Computed values

| formula | space group | case | method | result |
|---|---|---|---|---|
| MoV2Te6 | No. 12 | uniaxial strain ∥ [010]: -2.25%, transverse dimensions constant | r2SCAN+D3(BJ) | average distance from each atom to its closest neighbor 2.615 Å; d_min(Te–first shell) 2.542 Å; longest Te bond length in the first coordination shell 2.831 Å |
| ZnRu2Y2 | No. 71 | shear strain of +1.2% between the [010] and [100] directions | r2SCAN | average distance from each atom to its closest neighbor 2.676 Å; d_min(Zn–first shell) 2.628 Å; longest Zn bond length in the first coordination shell 2.644 Å |
| CrB-type YGe | - | uniaxial strain ∥ [100]: -3.6%, transverse dimensions constant | r2SCAN | average distance from each atom to its closest neighbor 2.801 Å; d_min(Ge–first shell) 2.682 Å; longest Ge bond length in the first coordination shell 3.164 Å |
| CdHg3Zn2Se6 | P3m1 | on the lattice of CdHg3Zn2S6 | r2SCAN | average distance from each atom to its closest neighbor 2.445 Å; average distance from the Se site to its 4 nearest neighbors 2.492 Å |